First-principles data

r2SCAN+rVV10 predicts that a gain peak (mostly the symmetric C-H stretch of CH2 bonded to C and O) in the infrared difference spectrum (after less before, reacting groups only, field normal to the surface, 20 cm-1 line width) of the step O-HfCl3* + glycol → O-HfCl2(OCH2CH2OH)* + HCl (earlier: HfCl4 binds at O-H and loses Cl as HCl) on hydroxylated α-cristobalite SiO<sub>2</sub>(101) (single silanols, 4.9 OH/nm²) (1.6 nm² per periodic cell) (remark: such values missed their lab check in r2SCAN+rVV10; the product may have lower forms) has a harmonic vibrational wavenumber ν̃ of 3030 cm⁻¹.